| Formula | Symmetry | System | Functional | Remark | Surface formation energy [J/m²] |
|---|---|---|---|---|---|
| tetragonal CsAuBr3 perovskite (100) surface | - | 7.6-Å-thick slab | r2SCAN meta-GGA | - | 0.13 |
| Hf6PtP2 (10-10) surface | P-62m | 19.0-Å-thick slab | MACE-MPA-0 (machine-learned potential) | - | 1.25 |
| NiAuSn6 (10-10) surface | R-3 | 9.2-Å-thick slab | r2SCAN meta-GGA | - | 0.45 |
| Fe3AlGe | R-3m | (10-11) surface, 12.6 Å film | HSE06 hybrid DFT | doubtful: it includes the strain energy of another functional's geometry | 1.84 |
| AgBS2 | C2/c | (001) surface, 11.6 Å film | BEEF-vdW | doubtful: it includes the strain energy of another functional's geometry | 0.29 |
| Mg4NiCu | P4/mcc | (101) surface, 6.0 Å film | DFT (PBEsol) | - | 1.10 |
| CuAu-type LiBi (110) surface | - | 16.5-Å-thick slab | DFT (PBEsol) | doubtful | 0.42 |
| IrCoNi2Al4 (100) surface | I4mm | 4.0-Å-thick slab | DFT (PBEsol) | - | 2.13 |